Simulation summary

Within LAK on r2SCAN geometries, a Ga atom (bonded to 4 O; 3.32 Å from the defect) at interstitial H (charge +1; as a hydroxyl; nearest metals Ga at 2.5 Å, In at 2.7 Å, In at 2.7 Å, In at 2.8 Å and Zn at 3.1 Å) in reduced-density amorphous InGaZnO4 (ρ = 5.53 g cm⁻³) (remark: such values missed their lab check; a learned potential made the glass; the sign means little, as η is near 1) is found to have a ⁷¹Ga C_Q of 16.4 MHz.